* MgZnSe₂ (P-4m2), Pt_Mg, atomically ordered alloy: DD-RSH-CAM ZPL position for hole capture by a center of charge -1 2.35 eV, lattice relaxation energy for hole capture by the -1 charge state 0.92 eV, average phonon energy for hole capture in charge state -1 17 meV, lower-bound estimate of the Huang–Rhys parameter S for hole trapping in charge state -1 54.0, ΔEb (classical, nonradiative hole capture, q = -1) 0.56 eV, Eem (radiative h⁺ capture, initial charge -1) 1.44 eV
* hafnium zirconate (Cmmm), Sr_Hf: r2SCAN with HSE06 band edges + a polaron self-interaction correction 0–0 transition energy for electron capture starting from charge state -1 4.44 eV, lattice relaxation energy for electron capture by the -1 charge state 1.29 eV, avg. phonon energy (e⁻ capture at q = -1) 50 meV, Huang–Rhys factor (lower bound) for electron capture in the -1 charge state 25.6, classical barrier for nonradiative electron capture in the -1 charge state 1.93 eV, PL band width W(300 K) for electron capture by the -1 state 0.69 eV
* ZrSiO4 (I41/amd), La on Zr's site: r2SCAN with HSE06 band edges + a polaron self-interaction correction (remark: this method missed its lab check on levels) 0–0 transition energy for electron capture starting from charge state 0 5.66 eV, lattice relaxation energy for electron capture by the 0 charge state 1.07 eV, avg. phonon energy (e⁻ capture at q = 0) 72 meV, Huang–Rhys factor (lower bound) for electron capture in the 0 charge state 14.8, classical barrier for nonradiative electron capture in the 0 charge state 4.91 eV, PL band width W(300 K) for electron capture by the 0 state 0.70 eV
* rutile germanium(IV) oxide (P4₂/mnm), Nb_Ge: DD-RSH-CAM (remark: this method missed its lab check on levels) ZPL position for hole capture by a center of charge 0 3.71 eV, lattice relaxation energy for hole capture by the 0 charge state 0.91 eV, average phonon energy for hole capture in charge state 0 91 meV, lower-bound estimate of the Huang–Rhys parameter S for hole trapping in charge state 0 10.0, ΔEb (classical, nonradiative hole capture, q = 0) 2.15 eV, Eem (radiative h⁺ capture, initial charge 0) 2.80 eV
* ScAl₇N₈ (Cm), Pt_Sc, atomically ordered alloy: r2SCAN with HSE06 band edges ZPL position for hole capture by a center of charge -1 3.12 eV, lattice relaxation energy for hole capture by the -1 charge state 0.81 eV, average phonon energy for hole capture in charge state -1 53 meV, lower-bound estimate of the Huang–Rhys parameter S for hole trapping in charge state -1 15.4, ΔEb (classical, nonradiative hole capture, q = -1) 1.64 eV, PL band width W(300 K) for hole capture by the -1 state 0.56 eV
* rhombohedral lanthanum aluminium oxide (R-3c), Pb_Al: r2SCAN with HSE06 band edges (remark: this method missed its lab check on levels) ZPL position for hole capture by a center of charge -1 3.54 eV, lattice relaxation energy for hole capture by the -1 charge state 1.17 eV, average phonon energy for hole capture in charge state -1 54 meV, lower-bound estimate of the Huang–Rhys parameter S for hole trapping in charge state -1 21.7, ΔEb (classical, nonradiative hole capture, q = -1) 1.19 eV, PL band width W(300 K) for hole capture by the -1 state 0.67 eV
* silicon carbodiimide nitride (Aea2), Sc_Si: hybrid DFT (HSE06) (remark: not checked against measurements) 0–0 transition energy for electron capture starting from charge state 0 5.14 eV, lattice relaxation energy for electron capture by the 0 charge state 0.57 eV, avg. phonon energy (e⁻ capture at q = 0) 85 meV, Huang–Rhys factor (lower bound) for electron capture in the 0 charge state 6.7, classical barrier for nonradiative electron capture in the 0 charge state 9.09 eV, PL band maximum ħω_max for radiative capture of a CBM electron in charge state 0 4.57 eV
* hafnium(IV) silicate (I4₁/amd), Gd_Hf: r2SCAN with HSE06 band edges + a polaron self-interaction correction (remark: this method missed its lab check on levels) 0–0 transition energy for electron capture starting from charge state 0 6.40 eV, lattice relaxation energy for electron capture by the 0 charge state 1.07 eV, avg. phonon energy (e⁻ capture at q = 0) 74 meV, Huang–Rhys factor (lower bound) for electron capture in the 0 charge state 14.6, classical barrier for nonradiative electron capture in the 0 charge state 6.60 eV, PL band width W(300 K) for electron capture by the 0 state 0.70 eV
* Al₂SbAs (P-4m2), Pd_Al, atomically ordered alloy: hybrid DFT (HSE06) ZPL position for hole capture by a center of charge -1 0.73 eV, lattice relaxation energy for hole capture by the -1 charge state 0.21 eV, average phonon energy for hole capture in charge state -1 24 meV, lower-bound estimate of the Huang–Rhys parameter S for hole trapping in charge state -1 8.8, ΔEb (classical, nonradiative hole capture, q = -1) 0.33 eV, Eem (radiative h⁺ capture, initial charge -1) 0.53 eV
* ferroelectric LiTaO3 (R3c), Re on Ta's site: DD-RSH-CAM ZPL position for hole capture by a center of charge +1 3.33 eV, lattice relaxation energy for hole capture by the +1 charge state 1.13 eV, average phonon energy for hole capture in charge state +1 90 meV, lower-bound estimate of the Huang–Rhys parameter S for hole trapping in charge state +1 12.5, ΔEb (classical, nonradiative hole capture, q = +1) 1.08 eV, Eem (radiative h⁺ capture, initial charge +1) 2.20 eV
* rhombohedral barium metatitanate (R3m), Niᵢ: hybrid DFT (HSE06) (remark: a lower state may be missing; this method missed its lab check on levels) ZPL position for hole capture by a center of charge +1 2.82 eV, lattice relaxation energy for hole capture by the +1 charge state 1.50 eV, average phonon energy for hole capture in charge state +1 62 meV, lower-bound estimate of the Huang–Rhys parameter S for hole trapping in charge state +1 24.1, ΔEb (classical, nonradiative hole capture, q = +1) 0.29 eV, Eem (radiative h⁺ capture, initial charge +1) 1.31 eV
* InAl3P4 (P-43m), interstitial Mn, an ordered alloy: r2SCAN with HSE06 band edges (remark: a lower state may be missing) ZPL position for hole capture by a center of charge +1 1.53 eV, lattice relaxation energy for hole capture by the +1 charge state 0.24 eV, PL band width W(300 K) for hole capture by the +1 state 0.28 eV